Simulation summary

Formula & Symmetry & System & Theory & Remark & Result \\
\hline
Au$_{3}$In$_{4}$Sb$_{2}$ & Immm & (010) face, 7.0 Å thick film & HSE06 & doubtful: the cell's symmetry or starting geometry may have kept it from a lower structure & density of states within about 0.2 eV of the Fermi level 0.344 states/eV per atom \\
Ti2MoAl & - & (110) film, about 14 Å thick, with W for the outermost Ti & r2SCAN & - & density of states within about 0.2 eV of the Fermi level 0.633 states/eV per atom \\
SrTl$_{3}$ & Pm$\bar{3}$m & - & PBEsol & - & density of states within about 0.2 eV of the Fermi level 0.602 states/eV per atom; mean Fermi velocity 8.482 10⁵ m/s \\
TaMn$_{2}$Ge & Fm$\bar{3}$m & (110) face, 4.2 Å thick film & HSE06 & - & density of states within about 0.2 eV of the Fermi level 0.466 states/eV per atom; spin polarisation near the Fermi level 1.54 %; largest spin moment on one atom 3.834 μB \\
ScZr$_{4}$Cu & P4/mmm & (110) face, 4.5 Å thick film & HSE06 & - & density of states within about 0.2 eV of the Fermi level 1.109 states/eV per atom \\
BaPt$_{4}$In$_{6}$ & I$\bar{4}$2m & (001) face, 10.0 Å thick film & HSE06 & doubtful & density of states within about 0.2 eV of the Fermi level 0.599 states/eV per atom \\
BaSrPt$_{2}$Ga$_{2}$ & P$\bar{3}$m1 & - & OFR2 & - & density of states within about 0.2 eV of the Fermi level 0.562 states/eV per atom \\
Ru$_{4}$Ir$_{4}$Ni & I4/mmm & - & BEEF-vdW & - & density of states within about 0.2 eV of the Fermi level 0.895 states/eV per atom \\
Ti$_{4}$C$_{2}$O & C2/m & - & BEEF-vdW & - & density of states within about 0.2 eV of the Fermi level 0.412 states/eV per atom \\
Y6CoCu5 & Immm & (001) surface, 14.4 Å film & r2SCAN & - & density of states within about 0.2 eV of the Fermi level 0.709 states/eV per atom \\
Ca$_{5}$LaN$_{4}$ & C2/m & (100) face, 15.2 Å thick film & r2SCAN & - & density of states within about 0.2 eV of the Fermi level 0.334 states/eV per atom \\
Nb$_{3}$As$_{2}$P & Imm2 & (010) face, 15.2 Å thick film & r2SCAN & - & density of states within about 0.2 eV of the Fermi level 0.417 states/eV per atom \\
NbWS$_{2}$Se$_{2}$ & C2/m & two-dimensional structure, 2-layer stack & mTASK & - & density of states within about 0.2 eV of the Fermi level 0.402 states/eV per atom \\
WSnS$_{4}$ & C2/m & two-dimensional structure, 2-layer stack & rev-vdW-DF2 & - & density of states within about 0.2 eV of the Fermi level 0.345 states/eV per atom \\
CrCo$_{2}$ & Cmcm & - & PBEsol & - & density of states within about 0.2 eV of the Fermi level 1.117 states/eV per atom \\
CrIrAl$_{2}$ & Fm$\bar{3}$m & (110) face, 6.4 Å thick film & BEEF-vdW & - & density of states within about 0.2 eV of the Fermi level 0.490 states/eV per atom; largest spin moment on one atom 3.243 μB \\
HfTiN$_{2}$ & P6$_{3}$/mmc & (11$\bar{2}$0) face, 7.7 Å thick film & optB88-vdW & - & density of states within about 0.2 eV of the Fermi level 0.432 states/eV per atom \\
Sr$_{3}$ZnIn & Cmcm & (001) face, 5.6 Å thick film & r2SCAN & - & density of states within about 0.2 eV of the Fermi level 0.675 states/eV per atom \\
NbGa & I4$_{1}$/amd & (110) face, 7.7 Å thick film & r²SCAN+SOC & - & density of states within about 0.2 eV of the Fermi level 0.514 states/eV per atom \\
CdBiSb & P3m1 & (11$\bar{2}$0) face, 10.6 Å thick film & PBEsol & doubtful & density of states within about 0.2 eV of the Fermi level 0.408 states/eV per atom \\
LuHCl & R-3m & sheet, 3 layers & vdW-DF-cx & - & density of states within about 0.2 eV of the Fermi level 0.141 states/eV per atom \\
PtCu4 & I4/mmm & (110) surface, 7.7 Å film & HSE06 & - & density of states within about 0.2 eV of the Fermi level 0.284 states/eV per atom \\
NaCrF6 & Fm-3m & - & r²SCAN-L & - & density of states within about 0.2 eV of the Fermi level 0.972 states/eV per atom; spin polarisation near the Fermi level 100 %; largest spin moment on one atom 1.027 μB \\
VPd$_{2}$Au$_{2}$ & I4/mmm & (110) face, 5.9 Å thick film & HSE06 & - & density of states within about 0.2 eV of the Fermi level 0.492 states/eV per atom \\
BaMgAgGe$_{2}$ & I$\bar{4}$m2 & - & PBEsol & - & density of states within about 0.2 eV of the Fermi level 0.264 states/eV per atom; shear modulus (Hill average) 39.11 GPa; Young's modulus (Hill average) 95.58 GPa; elastic constant C11 105.8 GPa; elastic constant C12 29.32 GPa; elastic constant C13 38.01 GPa \\
BaMgAu2Ga & I-4m2 & (100) surface, 8.9 Å film & vdW-DF-C09 & doubtful & density of states within about 0.2 eV of the Fermi level 0.460 states/eV per atom \\
Pd$_{8}$Au & I4/mmm & - & HSEsol & - & density of states within about 0.2 eV of the Fermi level 1.223 states/eV per atom \\
HfZr$_{3}$CN$_{3}$ & P4mm & (110) face, 9.1 Å thick film & r²SCAN+SOC & - & density of states within about 0.2 eV of the Fermi level 0.269 states/eV per atom \\
TiWCr$_{2}$N$_{2}$ & P4mm & - & OFR2 & - & density of states within about 0.2 eV of the Fermi level 0.428 states/eV per atom \\
FeCoNi$_{2}$ & P$\bar{3}$m1 & (11$\bar{2}$0) face, 4.9 Å thick film & EV93 & - & density of states within about 0.2 eV of the Fermi level 1.253 states/eV per atom; spin polarisation near the Fermi level -73.85 %; largest spin moment on one atom 3.047 μB \\
Ge$_{2}$C & I4$_{1}$/amd & (110) face, 11.0 Å thick film & PBEsol & - & density of states within about 0.2 eV of the Fermi level 0.295 states/eV per atom \\
TiCu2 & P63/mmc & (10-10) surface, 4.2 Å film & HSE06 & - & density of states within about 0.2 eV of the Fermi level 0.417 states/eV per atom; spin polarisation near the Fermi level -11.29 %; largest spin moment on one atom 1.000 μB \\